Calculated properties

CdSnO<sub>2</sub> (P4/nmm), P = 3 GPa by DFT (r2SCAN) → N(E) within ~0.2 eV of E<sub>F</sub> 0.169 states/eV per atom
Ag2ZnSiS4 (P-3m1) by PBE+D3(BJ) → N(E) within ~0.2 eV of E<sub>F</sub> 0.401 states/eV per atom
CsCl-type TiFe, ε<sub>biax</sub> = +3.6% in the (001) plane by DFT-PBEsol (remark: doubtful) → N(E) within ~0.2 eV of E<sub>F</sub> 0.353 states/eV per atom
BiRuAl<sub>2</sub>O<sub>6</sub> (R3), lattice parameters set to BiRuFe<sub>2</sub>O<sub>6</sub> values by DFT-PBEsol → N(E) within ~0.2 eV of E<sub>F</sub> 0.454 states/eV per atom, DOS spin polarization near E<sub>F</sub> -96.37 %, largest single-site spin moment (m<sub>max</sub>) 0.763 μ_B
WMo<sub>3</sub>C<sub>4</sub> (Pmm2), ε<sub>biax</sub> = +2.4% in the (001) plane by rSCAN → N(E) within ~0.2 eV of E<sub>F</sub> 0.187 states/eV per atom
Mn3FePd3Ni (Imm2), +3% uniaxial strain along [100], other dimensions held by DFT-PBEsol (remark: not the ground state) → N(E) within ~0.2 eV of E<sub>F</sub> 0.818 states/eV per atom, DOS spin polarization near E<sub>F</sub> -62.66 %, largest single-site spin moment (m<sub>max</sub>) 3.715 μ_B, strain energy per atom 7.099 meV/atom, uniaxial stress (tension positive) 5.691 GPa
ZrTiC<sub>2</sub> (C2/m) by r²SCAN+rVV10 → N(E) within ~0.2 eV of E<sub>F</sub> 0.133 states/eV per atom
BaAu<sub>5</sub> (P6/mmm) by rSCAN (remark: doubtful) → N(E) within ~0.2 eV of E<sub>F</sub> 0.460 states/eV per atom